rev-vdW-DF2//r2SCAN+rVV10 run on clean copper (111) surface, reaction [C2H3O2]* + Ru(EtCp)(dmpd) → dmpd* + [C2H3O2]Ru(EtCp)* (Ru(EtCp)(dmpd) = (2,4-dimethylpentadienyl)(ethylcyclopentadienyl)ruthenium) at a full inhibitor layer of acetic acid (bound by AcOH → C2H3O2* + ½ H2; 6.7 per nm²), A = 1.48 nm² per cell (remark: not checked against measurements; a surface atom is drawn up, over an unknown barrier; from a constrained structure, not a true saddle) finished: apparent activation energy relative to the separated reactants = 4.03 eV, reaction barrier from the adsorbed state = 4.41 eV
rev-vdW-DF2//r2SCAN+rVV10 run on pristine TiN(100), reaction Mo(CO)6 → Mo(CO)5* + CO* at a full inhibitor layer of thiophene (bound by thiophene → C4H3S* + ½ H2; 3.9 per nm²), less one molecule per cell,, A = 1.78 nm² per cell (remark: not checked against measurements; the inhibitors move aside, over an unknown barrier) finished: apparent activation energy relative to the separated reactants = 0.30 eV, reaction barrier from the adsorbed state = 1.07 eV, ΔETS = ETS(with inhibitor) − ETS(without inhibitor), best site on each surface = 0.87 eV
optB88-vdW//r2SCAN+rVV10 run on clean ruthenium (0001) surface, reaction Ru(EtCp)2 → C14H17Ru* + H* (by C-H scission; Ru(EtCp)2 = bis(ethylcyclopentadienyl)ruthenium) at a full inhibitor layer of (3-aminopropyl)triethoxysilane (bound by APTES → SiC9H22NO3* + ½ H2; 1.3 per nm²), less one molecule per cell,, A = 1.57 nm² per cell (remark: not checked against measurements) finished: ΔE, separated reactants → adsorbed products = -1.70 eV
transition-state theory on r2SCAN+rVV10 run on aminated m-HfO2(001) with 3.8 bridging NH2/nm² and 3.8 bridging OH/nm², reaction [C6H6N]* + HfCl4 → Cl* + [C6H6N]HfCl3 at a full inhibitor layer of aniline (bound by aniline + NH2* → C6H6N* + NH3; 3.8 per nm²), in-plane cell area 1.06 nm², pressure of the gas 10 Pa (remark: not checked against measurements; in the adsorbed product the ligand only bridges to the surface; no saddle was found; the products lie above the transition state; the slab has a lower form; with estimated vibrations) finished: log10(net TOF / s⁻¹) at 150 °C, without competing reactions = -7.6, log10(net TOF / s⁻¹) at 250 °C, without competing reactions = -5.2, log10(net TOF / s⁻¹) at 350 °C, without competing reactions = -3.5
r2SCAN+rVV10 run on hydroxylated hexagonal La2O3(0001), with 10.0 OH per nm², reaction Ru(tmm)(CO)3 → Ru(tmm)(CO)2* + CO (Ru(tmm)(CO)3 = tricarbonyl(trimethylenemethane)ruthenium) at a full inhibitor layer of butanethiol (bound by BuSH + OH* → C4H9S* + H2O; 5.8 per nm²), less one molecule per cell,, 1.20 nm² cell (remark: not checked against measurements; from a constrained structure, not a true saddle; the slab has a lower form; the surface has many forms, and lower ones may exist) finished: apparent activation energy relative to the separated reactants = 3.24 eV, reaction barrier from the adsorbed state = 3.87 eV, ΔETS = ETS(with inhibitor) − ETS(without inhibitor), best site on each surface = 2.43 eV
transition-state theory on r2SCAN+rVV10 run on clean tungsten (110) surface, reaction Hf(NMe2)4 → Hf(NMe2)3* + NMe2* (Hf(NMe2)4 = tetrakis(dimethylamido)hafnium) at a full inhibitor layer of 1-hexene (bound by BuCHCH2 → C6H11* + ½ H2; 3.4 per nm²), less one molecule per cell,, in-plane cell area 1.48 nm², pressure of the gas 10 Pa (remark: not checked against measurements; the product can fall back, so it assumes a further step that takes 1 s; with estimated vibrations) finished: log10(net TOF / s⁻¹) at 150 °C, without competing reactions = -28.0, log10(net TOF / s⁻¹) at 250 °C, without competing reactions = -26.5, log10(net TOF / s⁻¹) at 350 °C, without competing reactions = -25.3
transition-state theory on rev-vdW-DF2//r2SCAN+rVV10 run on clean platinum (111) surface, H2 adsorbed on a full inhibitor layer of butanethiol (bound by BuSH → C4H9S* + ½ H2; 5.4 per nm²), A = 1.67 nm² per cell (remark: r2SCAN+rVV10 missed its lab check on layers' densities and losses; the reference surface relaxed to a lower form) finished: log10 of the molecular desorption rate constant in s⁻¹ at 150 °C = 11.4, log10 of the molecular desorption rate constant in s⁻¹ at 250 °C = 11.3, log10 of the molecular desorption rate constant in s⁻¹ at 350 °C = 11.3, log10 of the molecular desorption rate constant in s⁻¹ at 450 °C = 11.2
transition-state theory on HSE06-D3(BJ)//r2SCAN+rVV10 run on OH/H-terminated Si0.5Ge0.5(100) (Si-OH and Ge-H on every dimer, alternating from side to side along the row), reaction O-H* + Ru(EtCp)2 → O-Ru(EtCp)* + EtCpH (Ru(EtCp)2 = bis(ethylcyclopentadienyl)ruthenium), in-plane cell area 1.22 nm², pressure of the gas 10 Pa (remark: r2SCAN+rVV10 missed its lab check on sticking probabilities; an upper limit; one random arrangement of the alloy) finished: log10(net TOF / s⁻¹) at 150 °C, without competing reactions = -16.6, log10(net TOF / s⁻¹) at 250 °C, without competing reactions = -13.8, log10(net TOF / s⁻¹) at 350 °C, without competing reactions = -11.9, log10(net TOF / s⁻¹) at 450 °C, without competing reactions = -10.5
transition-state theory on HSE06-D3(BJ)//r2SCAN+rVV10 run on amorphous SiO2 with 4.1 OH per nm², reaction O-[C5H10F3Si]* + HfCl4 → O-HfCl3* + [C5H10F3Si]Cl at a full inhibitor layer of (dimethylamino)dimethyl(3,3,3-trifluoropropyl)silane (bound by SiMe2(C2H4CF3)(NMe2) + H* → SiC5H10F3* + C2H7N; 2.1 per nm²), less one molecule per cell,, 1.45 nm² cell, gas at 10 Pa (remark: not checked against measurements; one patch of a glass that a learned potential made; the slab has a lower form; with estimated vibrations) finished: log10(net TOF / s⁻¹) at 150 °C, without competing reactions = -4.2, log10(net TOF / s⁻¹) at 250 °C, without competing reactions = -3.5, log10(net TOF / s⁻¹) at 350 °C, without competing reactions = -3.1
transition-state theory on r2SCAN+rVV10 run on OH-terminated amorphous Al2O3 (7.2 OH nm⁻²), reaction O-H* + GaCl3 → O-GaCl2* + HCl at a full inhibitor layer of aniline (bound by aniline + OH* → C6H6N* + H2O; 4.5 per nm²), in-plane cell area 1.11 nm², pressure of the gas 10 Pa (remark: not checked against measurements; from a constrained structure, not a true saddle; one patch of a glass that a learned potential made; the slab has a lower form; the top may be a constrained point on the way into the layer; with estimated vibrations) finished: log10(net TOF / s⁻¹) at 150 °C, without competing reactions = -13.8, log10(net TOF / s⁻¹) at 250 °C, without competing reactions = -11.6, log10(net TOF / s⁻¹) at 350 °C, without competing reactions = -10.1
transition-state theory on optB88-vdW//r2SCAN+rVV10 run on bare c-TaN(100) (distorted), reaction HfCp(NMe2)3 → Hf(C5H5)(NMe2)2* + NMe2* (HfCp(NMe2)3 = (cyclopentadienyl)tris(dimethylamido)hafnium), in-plane cell area 1.54 nm², pressure of the gas 10 Pa (remark: r2SCAN+rVV10 missed its lab check on sticking probabilities; a structure isn't fully relaxed; includes a rearrangement of the surface; its electronic state is in doubt; the ideal slab's distortion is peculiar to this cell) finished: Arrhenius Ea of the reaction from the adsorbed state at 250 °C = 0.50 eV, log10 of the forward rate constant from the adsorbed state (s⁻¹) at 250 °C = 8.5
transition-state theory on HSE06-D3(BJ)//r2SCAN+rVV10 run on Ge(100)-2×1:H, with a single H on every dimer atom, tetrakis(dimethylamido)hafnium adsorbed, in-plane cell area 1.28 nm², pressure of the gas 10 Pa (remark: not checked against measurements) finished: log₁₀ of the equilibrium fractional surface coverage of the undissociated molecule at 250 °C, reactions excluded = -7.7